Calculated properties

Q: What does r2SCAN+rVV10 give for the reaction Si-CH3 + H2O → Si-OH + CH4 of one molecule with one Si-CH3 bond in porous organosilicate glass (SiCOH) with two methyl groups to three Si (modelled as Si27C18O45H54) (at one 1.84 Å bond picked for a low transition state, with the attacked Si bonded to 3 O and 1 C, and the leaving C to 3 H and 1 Si at angles of 110°, 111° and 111° to the bond) (remark: this method missed its lab check on reaction energies; the glass is a bond-switching model; includes a lasting rearrangement of the glass)?
A: The free energy of reaction (each gas at 1 bar, with the by-product removed to the gas, 25 °C) is -1.12 eV, the free energy of reaction (each gas at 1 bar, with the by-product removed to the gas, 400 °C) is -1.05 eV and the free energy of reaction (each gas at 1 bar, with the by-product removed to the gas, 900 °C) is -0.95 eV.